DFT results

At the SOGGA level, V2SSe3 [Pmm2] shows a DOS near EF (about ±0.4 eV) of 0.468 states/eV per atom, a spin polarisation of the electronic states near the Fermi level of -19.30 % and a max. atomic spin moment ms of 0.896 Bohr magnetons.
At the HSE06 level, tetragonal iridium lithium magnesium germanide Ir8Li3MgGe4 [I4/mmm] shows an E_f of -0.38 eV atom⁻¹.
According to PET-OMat-S (machine-learned potential), rhombohedral Ni-Ag-Cu compound NiAg2Cu4 [R3m] has a cell volume per atom of 13.5 Å3/atom.
At the MACE-MPA-0 (machine-learned potential) level, rhombohedral Sc-Ru-Co-Zn compound Sc4RuCo2Zn [R-3m] (remark: without LO-TO splitting) shows a maximum zone-center phonon frequency (no LO-TO splitting) of 235 cm-1.
According to r2SCAN, tetragonal ordered NaIn0.5Ga0.5Se2 [I-4] has a Debye temperature ΘD from the average sound velocity of 163.5 K.
According to PET-OMAD-S (machine-learned potential), Zr5Zn2C3 [R-3m] has an E_f of -0.67 eV atom⁻¹.
At the Hartree-Fock level, orthorhombic niobium molybdenum oxide Nb2MoO8 [Cmm2] (-3.6% strain along [010], no Poisson relaxation) shows a calculated minimum direct energy gap of 11.17 eV.
At the r2SCAN level, orthorhombic Ba-Cu-Zn compound BaCuZn2 [Cmcm] (uniaxially strained by -0.75% along [100]) shows a DOS near EF (about ±0.2 eV) of 0.447 states/eV per atom, a strain energy of 0.225 meV atom⁻¹ and a uniaxial stress σ (positive in tension) of -0.522 GPa.
According to TASK, rhombohedral magnesium chromium oxide Mg3CrO6 [R3] (remark: doubtful) has a me* of 3.55 mₑ.
According to r2SCAN+D4, C18H14O2Se2 [P-1] (+1.5% biaxial strain in the (001) plane) (remark: doubtful) has a me* of 1.11 mₑ.
According to LDA (VWN), Tm2O2S [P-3m1] has a magnetization M of 0.80 μB/atom.
According to MACE-MPA-0 (machine-learned potential), triclinic FeCuBr2I2 [P1] has a compression modulus of 6 GPa.
At the r2SCAN level, monoclinic ordered AlP0.25As0.25Sb0.5 [Cm] (uniaxially strained by -1.5% along [001]) shows a cell volume per atom of 25.1 Å3/atom.
At the AM05 level, tetragonal MgPb4S3Se2 [I4mm] (shear strain of +1.5% between the [100] and [001] directions) (remark: doubtful: the cells may differ in a second way, such as a distortion that only some of them made, so their differences needn't come from the stated change) shows an orientationally averaged effective hole mass (harmonic average) of 0.278 mₑ.
According to PBEsol+DMFT, orthorhombic manganese cobalt silicide Mn2CoSi3 [Cmmm] (uniaxially strained by +4.5% along [100]) has a largest long-lived d-shell local moment in the paramagnetic state of 1.546 Bohr magnetons and a largest instantaneous d-shell magnetic moment of 2.343 Bohr magnetons.
At the r2SCAN+D3(BJ) level, C4H4N6S2 [C2/c] (at 8 GPa) (remark: doubtful: two programs disagree under rVV10) shows a me* of 2.84 mₑ.
At the vdW-DF-cx level, Fe4Ir2GaGe [P-4m2] (remark: doubtful: it includes the strain energy of another functional's geometry) shows an E_f of -0.14 eV atom⁻¹.
At the r2SCAN level, AgInOS [P21/c] (remark: doubtful) shows an orientationally averaged effective hole mass (harmonic average) of 1.421 mₑ and a median of the optical transition energies of 5.422 eV.
At the WC level, trigonal Cu-Pd-Au compound CuPdAu7 [P-31c] shows a DOS near EF (about ±0.4 eV) of 0.340 states/eV per atom.
According to r2SCAN, rhombohedral FeBiO3 (shear strain of +1.8% between the [1-100] and [11-20] directions) has a max. atomic spin moment ms of 3.879 Bohr magnetons, a strain energy of 0.640 meV atom⁻¹ and a shear stress τ of 0.918 GPa. Experimentally, unstrained FeBiO3 (R3c) has an ordered moment of 3.75 μB (for Fe).
At the PBEsol level, orthorhombic Fe2MnSiGe [Pmma] shows a magnetization M of 0.93 μB/atom.
According to r2SCAN, rhombohedral nickel niobium oxide NiNbO3 [R-3c] has a DOS near EF (about ±0.2 eV) of 0.805 states/eV per atom, a spin polarisation of the electronic states near the Fermi level of -99.62 % and a max. atomic spin moment ms of 1.180 Bohr magnetons.
At the HSE06 level, triclinic Fe-Co-Mn-Pd compound Fe4Co6MnPd5 [P-1] (remark: doubtful: it includes the strain energy of another functional's geometry) shows an E_f of -0.18 eV atom⁻¹.
At the HSE06+D3(BJ) level, tetragonal C4H12Cl2CuN20 [P4nc] shows an E_f of -0.06 eV atom⁻¹.